First-principles data

At the PBEsol on HSE06 geometries level, a complex of a silicon vacancy defect and vanadium incorporated on the silicon sublattice in 4H-SiC (4H polytype, charge -1, spin 1, on the hexagonal site of Si and the quasi-cubic site of Si, about Cs symmetry, nucleus: Si with 4 C at 1.84 to 1.90 Å, 1.84 Å from the atom with the most spin) (remark: the isotropic part lacks core polarization) shows an isotropic hyperfine interaction with the ²⁹Si nucleus of 9.95 MHz and a ²⁹Si anisotropic hyperfine parameter b (with A∥ = a + 2b) of 0.04 MHz.
At the r²SCAN level, a Ga atom (bonded to 5 O; 3.36 Å from the defect) at an O vacancy holding one H (charge +1; as H on metal; the missing O was bonded to 2 In and 1 Ga; nearest metals Ga at 1.9 Å, In at 2.3 Å, In at 2.6 Å, In at 3.2 Å and In at 3.4 Å) in In-Ga-O in the amorphous phase (In:Ga at. ratio 2:1) (remark: such values missed their lab check; a learned potential made the glass) shows a ⁷¹Ga NMR quadrupolar coupling parameter C_Q of -12.4 MHz and an electric-field-gradient (EFG) asymmetry η of 0.68.
According to r2SCAN+rVV10 on r2SCAN geometries, cleavage through a sheet of interstitial He in the (100) plane of Mo (space group Im-3m) (2.52 He per nm² or 1 per 4 primitive cells of the plane, neutral cell, cut between atomic planes 1.58 Å apart) (remark: not checked against measurements; r2SCAN probably overstates the clean faces' magnetism) has an E_seg per He atom (bulk → relaxed cleavage surface, negative values weaken cohesion) of -5.33 eV, a relative change in relaxed work of separation with respect to the pure crystal of -28.7 % and a Griffith work of fracture after relaxation (both fracture surfaces together) of 5.33 J/m^2.
At the LC-ωPBE-D3(BJ)/SMD//B3LYP-D4 level, the aqueous-solution reaction SiF3(Si(GeH3)3) + H2O2 ⇌ SiF3(OSi(GeH3)3) + H2O, read left to right (1 M undissociated species in pure water, implicit solvent only) (remark: checked against only a few measurements) shows a Gibbs free energy change for the reaction at 25 °C of -489.6 kJ mol⁻¹.
At the PBEsol on r2SCAN geometries level, scandium incorporated on the molybdenum sublattice in MoP (molybdenum phosphide) (space group P-6m2) (remark: not checked against measurements) shows a dissolution energy of Sc with elemental bulk Sc and Mo as reference states of -0.53 eV.
At the G0W0@ωB97X-D3(BJ)//ωB97X-D3(BJ) level, gaseous Zr(NEt2) (name: (diethylamido)zirconium) (remark: not checked against measurements; a ground state's spin is unsure) shows a vertical ionization energy from occupied level 13 (counted from the HOMO, degenerate levels as one) of 21.1 eV, a vertical ionization energy from occupied level 14 (counted from the HOMO, degenerate levels as one) of 23.0 eV, a vertical ionization energy from occupied level 15 (counted from the HOMO, degenerate levels as one) of 24.5 eV, a vertical ionization energy from occupied level 16 (counted from the HOMO, degenerate levels as one) of 27.4 eV, a vertical ionization energy from occupied level 17 (counted from the HOMO, degenerate levels as one) of 36.1 eV and a vertical ionization energy from occupied level 18 (counted from the HOMO, degenerate levels as one) of 37.1 eV.
At the r2SCAN+rVV10//rev-vdW-DF2 level, the reaction Ni(PF3)4* → Ni(PF3)3* + PF3* on Al/Ni-terminated NiAl(110) precovered with 7.3 CH3 per nm² (1.64 nm² cell) (remark: the same calculation in rev-vdW-DF2 missed its lab check on clean surfaces' barriers) shows a reaction barrier measured from the adsorbed reactant of 1.52 eV, an apparent activation barrier, referenced to the gas-phase reactant of 0.84 eV and a change in transition-state energy from the clean surface, with both energies relative to the gas of -0.16 eV.
At the HSE level, near-interfacial oxygen vacancy in the GeO2/Ge(001) system (0.4 Å into the a-GeO2 from interface 1) (remark: one site in one model; shallow levels aren't counted) shows a stable charge state throughout the Ge band gap of 0.00 e.
According to HSE, aluminum incorporated on the silicon sublattice in ZrSiO4 (space group I4_1/amd) (N↑ − N↓ equivalent to 2 μB at q = +1 and 1 μB at q = 0) (remark: the same atoms are lower as another defect) has a (+1/0) CTL above the VBM of 0.21 eV and a (+1/0) CTL below the CBM of 6.25 eV.
According to r2SCAN on HSE06 geometries, chromium incorporated on the tin sublattice in cassiterite (SnO2) (charge +2, spin 1, about C2v symmetry, nucleus: Sn with 6 O at 2.02 to 2.21 Å, 4.08 Å from the atom with the most spin, mean of 2 alike) has an atomic spin population (Voronoi partitioning) of -0.007 electrons.
At the r2SCAN+rVV10 level, the reaction AsH3(g) → AsH2* + H* (dissociative adsorption; AsH2 goes to the Ga atom and H to the As atom) at two top atoms that face each other across a trough (bare Ga and bare As) on unpassivated clean GaAs(110) surface (1.35 nm² simulation cell) shows a d(As–Ga) at the TS (bond formed) of 2.48 Å, a d(H–As) at the TS (bond formed) of 1.72 Å, a R(As-H) in the transition-state geometry, bond broken of 1.94 Å and a lower bound on the size of the imaginary frequency along the reaction coordinate at the TS of 505 cm^-1.
At the transition-state theory on HSE06-D3(BJ)//r2SCAN+rVV10 with a CCSD(T) cluster correction level, the etch step (*CH2)SiF(CH3)2 + HF(g) + NH3(g) → *CH3 + NH3(g) + SiF2(CH3)2(g) (HF breaking the last Si-C back bond, with NH3 as the proton's relay) on α-cristobalite SiO2(101) slab terminated by 4.9 single Si–OH groups per nm² of surface (lateral cell size: 1.63 nm²) (remark: r2SCAN+rVV10 missed its lab check on barriers; a higher saddle may lie on the way) shows a log10 of the forward rate constant (s⁻¹) at 25 °C, starting from the adsorbed reactant of -15.6, a log10 of the forward rate constant (s⁻¹) at 250 °C, starting from the adsorbed reactant of -3.6 and a log10 of the forward rate constant (s⁻¹) at 600 °C, starting from the adsorbed reactant of 2.8.
According to PBE0-D3(BJ)/SMD//B3LYP-D4 with no outer waters, the anation of aqueous [Mg(H2O)6]²⁺ by Br⁻ yielding [MgBr(H2O)5]⁺ + H2O (remark: the same calculation in ωB97M-V/SMD missed its lab check; the method's mean absolute error on like measurements is 10.0 log units) has a lg K for complex formation at 25 °C of 2.9.
At the GGA-PBEsol level, Y at the coincidence interface of Cu(111) with O-terminated α-quartz SiO2(0001) (one solute atom per 0.66 nm², matched at 4:1 surface cells, rotated by 0°, SiO2 strained by 2.8% and 2.8%) (remark: not checked against measurements; an idealized interface, with no sites tried inside the SiO2; may depend strongly on the coverage) shows an E_seg at the most favorable segregation site, relative to a substitutional site in bulk Cu (negative if bound) of -5.13 eV.
According to RPBE//rev-vdW-DF2, Al(CH3)2 adsorbed on the mixed aluminum/iridium-terminated (110) face of IrAl already carrying 3.9 aluminum adatoms per square nanometer (periodic surface cell of 1.02 square nanometres) (remark: the same calculation in rev-vdW-DF2 missed its lab check on clean surfaces) has a formation energy (reference species: Al(s), CH4(g), H2(g)) of 0.49 eV and a shift in adsorption energy vs. the clean surface (positive if weaker) of 0.23 eV.
At the LAK on r2SCAN geometries level, a Zn atom (bonded to 3 O; to 4 O without the defect; 2.35 Å from the defect) at an O vacancy with one H 2.3 Å away (charge -1; as H on metal; the missing O was bonded to 1 In and 4 Zn; the metals nearest to the vacant site are Zn at 1.5 Å, Zn at 1.7 Å, Zn at 2.0 Å, Zn at 2.4 Å and In at 2.4 Å) in amorphous In-Zn oxide (In:Zn = 1:5) (remark: such values missed their lab check; a learned potential made the glass; it may ionize in a larger cell; metals trap two of the electrons, and in HSE06 such forms are almost never as stable as charge +1) shows a ⁶⁷Zn quadrupolar coupling constant C_Q of 32.3 MHz.